{"formula": "neodymium iridate pyrochlore", "case": "spin-unpolarized", "xc": "r2SCAN", "formation energy [eV atom⁻¹]": -2.2}
{"formula": "triclinic AgHg8Cd7Se8S8", "sg": "P1", "xc": "r2SCAN+rVV10", "volume [Å3/atom]": 27}
{"formula": "monoclinic zirconia", "sg": "P21/c", "xc": "DD-RSH-CAM with spin-orbit coupling", "calculated DD-RSH-CAM minimum direct gap minus fundamental gap [eV]": 0.05}
{"formula": "orthorhombic HgCdOSe", "sg": "Pca21", "xc": "r2SCAN", "net spin moment [μB per atom]": 0.0}
{"formula": "orthorhombic Ta2Fe7", "sg": "Fmmm", "xc": "r2SCAN", "volume [Å3/atom]": 13}
{"formula": "monoclinic Fe2InO4", "sg": "C2/m", "xc": "r2SCAN", "K_0 [GPa]": 171}
{"formula": "rhombohedral CsDyS2", "sg": "R-3m", "case": "(10-14) surface", "xc": "r2SCAN+rVV10", "remark": "4f levels left out", "semi-local DFT ionization potential (IP) [eV]": 4.67, "electron affinity χ from a semilocal functional [eV]": 2.27}
{"formula": "RbAgZrTe3", "sg": "P21/m", "xc": "r2SCAN", "volume [Å3/atom]": 33}
{"formula": "Pd8CuAu2", "sg": "C2/m", "case": "(31-1) surface", "xc": "r2SCAN", "specific surface energy [J/m²]": 1.6}
{"formula": "W4Cr5", "sg": "I4/mmm", "xc": "r2SCAN", "net spin moment [μB per atom]": 0.0}
{"formula": "monoclinic palladium diselenide", "case": "fluorine at an interstitial site", "xc": "a hydrogen-like model (on r2SCAN's band mass)", "remark": "a hydrogen-like estimate", "donor transition level below the conduction band minimum [eV]": 0.01, "depth of the defect's deepest level from the nearer band edge [eV]": 0.01}
{"formula": "rhombohedral La4Ir2I", "sg": "R-3m", "xc": "r2SCAN+rVV10", "K_0 [GPa]": 36}
{"formula": "orthorhombic Ca2InAsN4", "sg": "Pmn21", "xc": "r2SCAN", "separation between the STH level and the top of the valence band [eV]": 0.64, "hole self-trapping energy [eV]": 0.20}
{"formula": "monoclinic YAgTeS", "sg": "P21", "case": "(001) surface", "xc": "RPBE", "E_ads(H) from RPBE [eV]": 1.14}
{"formula": "spiroffite-type Co2Te3O8", "xc": "r2SCAN+rVV10", "volume [Å3/atom]": 14}
{"formula": "monoclinic Ni2MnSe3", "sg": "P21/m", "xc": "r2SCAN+rVV10", "lowest formation energy of an A_B + B_A antisite defect pair [eV]": 0.63}